Calculated properties

HSE06 run on Y3GeN (Pm-3m, #221) finished: density of electronic states g(E) within roughly 0.2 eV on either side of the Fermi level = 0.449 states/eV per atom